crystal; space group; case; method; remark; result
a-Si3N4 surface bearing 4.3 NH2 groups and 4.3 NH groups per nm²; -; "reaction Ru(C6H6)(chd) → Ru(C6H6)* + chd (Ru(C6H6)(chd) = (benzene)(1,3-cyclohexadiene)ruthenium) at a full inhibitor layer of acetic acid (bound by AcOH + NH2* → C2H3O2* + NH3; 4.3 per nm²), less one molecule per cell,, simulation cell cross-section 1.16 nm²"; HSE06-D3(BJ)//r2SCAN+rVV10; "not checked against measurements; its edge-sharing tetrahedra may be unusually reactive; one patch of a glass that a learned potential made; the slab has a lower form"; reaction energy (from the separated reactants to the separated products) 1.85 eV
monoclinic HfZrO4 (HZO); P2_1, #4; C interstitial, ordered alloy; r2SCAN with HSE06 band edges; "a lower state may be missing; the host's gap may be too narrow"; "transition level above valence band (-1/-2) 3.84 eV; transition level below conduction band (-1/-2) 1.87 eV"
Si (silicon); -; pair made of Ga at a substitutional site and Ga at a substitutional site, charge -1, spin 1/2, about D3d symmetry, nucleus: Si with 4 Si at 2.36 Å, 4.39 Å from the atom with the most spin, mean of 6 alike; PBEsol on HSE06 geometries; -; net spin on the atom (in its Voronoi cell) 0.001 electrons
low-density a-InGaZnO4 model with ρ = 4.75 g·cm⁻³; -; O atom (neighbours Zn at 2.06 Å (which has 4 O), In at 2.07 Å (4 O), In at 2.09 Å (5 O)), non-defective cell, melt-quench realization 4, spectrum broadened by 1 eV, photon energies calibrated using the experimental ZnO peak; r2SCAN with a full core hole; "such values missed their lab check; a learned potential made the glass"; "onset of the O K-edge absorption (where the cross-section reaches 0.25 Mb) 530.48 eV; centroid of the O K-edge absorption (over 528 to 548 eV) 538.38 eV; peak energy of the O K-edge absorption (1st of 4 peaks) 532.7 eV; peak energy of the O K-edge absorption (2nd of 4 peaks) 539.2 eV; peak energy of the O K-edge absorption (3rd of 4 peaks) 541.7 eV; peak energy of the O K-edge absorption (4th of 4 peaks) 544.2 eV"
pristine α-Al2O3(0001); -; "band of the antisymmetric N-C stretch of CH3 bonded to N (mixed with the skeletal bend at Al bonded to N and three O; one mode per cell) at the reacting site after the step SiMe3(NMe2) → SiMe3* + NMe2*, supercell cross-section 1.4 nm²"; GGA-PBEsol; "such values missed their lab check in r2SCAN+rVV10; the product may have lower forms"; harmonic wavenumber 1185 cm-1
CH3NCH2 adsorbed on Mo/N-terminated β-Mo2N(001); -; -; r2SCAN+rVV10//rev-vdW-DF2; the same calculation in rev-vdW-DF2 missed its lab check on binding energies; "harmonic free energy of adsorption at 10 Pa (200 °C) -1.35 eV; harmonic free energy of adsorption at 10 Pa (300 °C) -1.07 eV; harmonic free energy of adsorption at 10 Pa (400 °C) -0.80 eV"
reaction HCl* → Cl* + H* on Ni/Si-terminated NiSi(111) precovered with 2.6 Si per nm²; -; cell cross-section 1.16 nm^2; optB88-vdW//rev-vdW-DF2; the same calculation in rev-vdW-DF2 missed its lab check on clean surfaces' barriers; "activation barrier from the adsorbed reactant 0.16 eV; reverse activation barrier from the separately adsorbed products 1.50 eV; energy of the transition state relative to the gas-phase reactant -0.14 eV; energy of the transition state less that on the clean surface, both relative to the gas 0.07 eV"
bare Mo(110); -; "reaction MoOF4 → MoOF3* + F* at a full inhibitor layer of (dimethylamino)trimethylsilane (bound by SiMe3(NMe2) → SiC5H14N* + ½ H2; 2.0 per nm²), less one molecule per cell,, 1.54 nm² cell, gas at 10 Pa"; transition-state theory on rev-vdW-DF2//r2SCAN+rVV10; "not checked against measurements; an upper limit; with estimated vibrations"; log10 of the reaction probability per collision (400 °C) 0.0
Cl–W pair (neutral atoms, isolated); -; lowest-energy electronic state found; scalar-relativistic r2SCAN; -; "highest occupied orbital energy (1.3 Å apart) -3.57 eV; highest occupied orbital energy (1.4 Å apart) -3.28 eV; highest occupied orbital energy (1.5 Å apart) -3.83 eV; highest occupied orbital energy (1.6 Å apart) -4.00 eV; highest occupied orbital energy (1.8 Å apart) -4.02 eV; highest occupied orbital energy (2 Å apart) -4.41 eV"
the reaction Rh(hfac)(CO)2(g) + 3 (CH3)2NNH2(g) → Rh(s) + 3 CH3NCH2(g) + 3 HCN(g) + 4 CO(g) + 1/2 H2(g) + 6 HF(g); -; hfac: hexafluoroacetylacetonate; ωB97M-V with measured sublimation enthalpies; this method missed its lab check; reaction enthalpy at 298 K 2.45 eV
δ′-niobium nitride; P6_3/mmc, #194; r2SCAN-relaxed structure; PBEsol + Boltzmann transport with a constant mean free path; "the same calculation in r2SCAN missed its lab check; a component's sign depends on the scattering that is assumed"; "ordinary weak-field Hall coefficient at 295 K (negative if electron-like) (field along a) 4.70 ×10⁻¹⁰ m³/C; ordinary weak-field Hall coefficient at 295 K (negative if electron-like) (field along c) 2.19 ×10⁻¹⁰ m³/C; ordinary weak-field Hall coefficient at 295 K (negative if electron-like) (averaged over directions) 3.86 ×10⁻¹⁰ m³/C"
α-quartz SiO2; P3221; B on Si's site next to F on O's site, charge -1, spin 1/2, about C1 symmetry, nucleus: F with 1 B at 1.48 Å, part of the defect, 2.1 Å from the atom with the most spin; HSE; this charge is never the stable one; "net spin on the atom (in its Voronoi cell) 0.107 electrons; net s spin on the atom (in its PAW sphere) 0.010 electrons; net p spin on the atom (in its PAW sphere) 0.049 electrons"
hydroxylated monoclinic HfO2 (-111) facet with 2.3 terminal OH and 2.3 μ-OH groups per nm²; -; "Hf atom (in Br2Hf; bonded to 2 Br, and to 3 O of the surface) of the adsorbed product of the step O-H* + O-HfBr3* → (O)2HfBr2* + HBr (earlier: HfBr4 binds at O-H and loses Br as HBr), surface coverage 0.76 nm⁻²"; HSE06 ΔSCF on r2SCAN+rVV10 geometries; "not checked against measurements; the product may have lower forms; less sure for a transition metal in a compound"; core-level Hf 4f7/2 binding-energy shift (relative to Hf bonded to 4 Br in gaseous HfBr4) -2.65 eV
cubic Cu (copper); Fm-3m, #225; pair of O atoms occupying interstitial sites, 108-site supercell, O–O distance 4.30 Å, no shared host neighbors, each O coordinated by 6 Cu; RPBE on rescaled r2SCAN geometries; not checked against measurements; binding energy (positive if they attract) 0.028 eV
rutile TiO2 with 2 Al for Ti and 1 O vacancy in 8 formula units; -; lowest arrangement found, (101) film clamped to the lattice of MoO2, space group P1, the ideal rutile cell's axes; DFT-LDA; "not checked against measurements; undoped rutile TiO2 comes out much too soft; includes local shifts around the defects"; "mean polar displacement of Ti along a 0.070 Å; mean polar displacement of Ti along b 0.075 Å; mean polar displacement of Ti along c 0.043 Å"
cubic indium oxide; -; H interstitial, 1E20 defects/cc, defect charge +1, free-carrier scattering off; HSE06 (partly with r2SCAN force constants) + T-matrix and Boltzmann transport; "the same calculation in r2SCAN missed its lab check on dopants that give free carriers; the defect's scattering is probably a little low"; lattice thermal conductivity at 300 K (with only the defect's force-constant change, as if it had no mass) 12.2 W/(m K)